Simulation summary

Q: What does MACE-MPA-0 (machine-learned potential) give for Ta<sub>5</sub>Ru<sub>3</sub> (P4/mmm, tetragonal)?
A: The E<sub>form</sub> is -0.31 eV per atom.

Q: What does PBEsol+DMFT give for CoNi<sub>3</sub>(110) surface (P4/mmm, tetragonal) (3.5-Å-thick slab)?
A: The largest long-lived d-shell local moment in the paramagnetic state is 1.611 μ_B and the maximum equal-time d-shell moment is 1.858 μ_B.

Q: What does hybrid DFT (HSE06) give for a Fe-on-Ge substitution (site 3 of 3) in wollastonite-type calcium metagermanate (1 of 6 replaced)?
A: The calculated largest spacing between adjacent energy levels near the Fermi level is 2.545 eV, the calculated E<sub>gap</sub> (HOMO-LUMO) is 2.545 eV, the net spin magnetisation per cell is 4 μ_B and the highest spin magnetic moment among all atomic sites is 3.118 μ_B.

Task: estimate the DFT (r2SCAN) result for MgZrRhGa (F-43m, cubic).
Answer: atomic volume 17.0 Å3/atom